Simulation summary

| Crystal | Case | Method | Remark | Result |
|---|---|---|---|---|
| MeOH adsorbed on Si(100)-(2×1), with one H on each dimer atom | non-dissociative adsorption, θ = 0.85 nm⁻² | RPBE-D3//r2SCAN+rVV10 | not checked against measurements | E$_{ad}$ (negative values indicate attraction to the surface) -0.22 eV |
| HF adsorbed on Cu(100), with half a layer of Cl in fourfold hollows (c(2×2)) | non-dissociative adsorption, θ = 0.99 nm⁻² | rev-vdW-DF2 | not checked against measurements | E$_{ad}$ (negative values indicate attraction to the surface) -0.14 eV |
| CH3 adsorbed on Rh(111) precovered with 1.9 acac per nm² | 1.57 nm² cell, acac: acetylacetonate | r2SCAN+rVV10//rev-vdW-DF2 | the same calculation in rev-vdW-DF2 missed its lab check on clean surfaces; the slab's lower magnetic state isn't used | adsorption energy, with more negative values meaning stronger binding -2.05 eV |
| atomic Cl adsorbed on α-cristobalite SiO2(101) with 4.9 single silanols per nm² | coverage 0.61 per nm² | rev-vdW-DF2//r2SCAN+rVV10 | the same calculation in r2SCAN+rVV10 missed its lab check | E$_{ad}$ (negative values indicate attraction to the surface) -0.54 eV; adsorption energy per half Cl$_{2}$ molecule consumed, free Cl$_{2}$ as reference 0.88 eV |
| Mo(NMe2)4 adsorbed on Ru(0001), with a full layer of H in fcc hollows | coverage 0.99 per nm², intact | r2SCAN+rVV10 | not checked against measurements; at best metastable, as a reacted form is lower in r2SCAN+rVV10 | E$_{ad}$ (negative values indicate attraction to the surface) -1.43 eV |
| Ga(iPr)3 adsorbed on hydroxylated α-Al2O3(0001), with 15.3 bridging OH per nm² | non-dissociative adsorption, θ = 0.73 nm⁻² | RPBE-D3//r2SCAN+rVV10 | not checked against measurements | E$_{ad}$ (negative values indicate attraction to the surface) -1.03 eV |
| MoF$_{6}$ adsorbed on TiN(111) terminated by a complete O layer on the sites of the next N layer | non-dissociative adsorption, θ = 1.08 nm⁻² | vdW-DF2 | not checked against measurements; an idealized termination; a bond of the surface opens | E$_{ad}$ (negative values indicate attraction to the surface) -2.12 eV |
| N$_{2}$ adsorbed on the nitrogen-terminated (10-11) face of epsilon-phase TaN | - | rev-vdW-DF2 | this method missed its lab check | adsorption energy, with more negative values meaning stronger binding -1.80 eV; formation energy w.r.t. NH$_{3}$(g) + H$_{2}$(g) -0.12 eV |
| CH$_{3}$CHCH$_{2}$ adsorbed on the Mo(110) surface | - | RPBE//rev-vdW-DF2 | the same calculation in rev-vdW-DF2 missed its lab check | adsorption energy, with more negative values meaning stronger binding -0.72 eV; formation energy w.r.t. CH$_{4}$(g) + H$_{2}$(g) 2.32 eV |
| hydroxylated monoclinic HfO$_{2}$(-111) (2.3 terminal OH and 2.3 bridging OH per nm²) with adsorbed CHF$_{3}$ | non-dissociative adsorption, θ = 0.76 nm⁻² | HSE06-D3//r2SCAN+rVV10 | not checked against measurements | E$_{ad}$ (negative values indicate attraction to the surface) -0.56 eV |
| MoO$_{2}$Cl$_{2}$ on hydroxylated rutile SnO$_{2}$ (110) with 4.7 on-top OH and 4.7 bridging OH groups per nm² | non-dissociative adsorption, θ = 0.78 nm⁻² | rev-vdW-DF2//r2SCAN+rVV10 | not checked against measurements; depends on the slab's thickness | E$_{ad}$ (negative values indicate attraction to the surface) -0.60 eV |
| CH$_{2}$CHCHCCH$_{2}$ adsorbate on a Ni/Si-terminated NiSi(010) slab (bulk axes b < a < c) | - | RPBE//rev-vdW-DF2 | the same calculation in rev-vdW-DF2 missed its lab check | adsorption energy, with more negative values meaning stronger binding -1.93 eV; formation energy w.r.t. CH$_{4}$(g) + H$_{2}$(g) 5.61 eV |
| H$_{2}$S adsorbate on a fluorinated wz-ZnO(0001) slab with 5.6 bridging F per nm² | non-dissociative adsorption, θ = 0.92 nm⁻² | r2SCAN+rVV10 | not checked against measurements; the slab has an unscreened polarization field; at best metastable, as a reacted form is lower in r2SCAN+rVV10 | E$_{ad}$ (negative values indicate attraction to the surface) -0.82 eV |
| CoH(PF$_{3}$)$_{4}$ adsorbed on the Al/Co-terminated CoAl(110) surface | - | RPBE//rev-vdW-DF2 | the same calculation in rev-vdW-DF2 missed its lab check | adsorption energy, with more negative values meaning stronger binding 0.27 eV; energy of formation from Co(s), HF(g), PH$_{3}$(g) and H$_{2}$(g) -5.22 eV |
| dicobalt hexacarbonyl tert-butylacetylene adsorbed on AlN(0001), with NH2 on three in four of the top Al atoms and NH3 on the rest | coverage 1.00 per nm², intact | rev-vdW-DF2//r2SCAN+rVV10 | not checked against measurements; the slab has an unscreened polarization field | E$_{ad}$ (negative values indicate attraction to the surface) -0.84 eV |
| acetic acid adsorbed on fluorinated bixbyite In2O3(111), with 3.4 bridging F per nm² | non-dissociative adsorption, θ = 0.56 nm⁻² | rev-vdW-DF2//r2SCAN+rVV10 | not checked against measurements | E$_{ad}$ (negative values indicate attraction to the surface) -1.36 eV |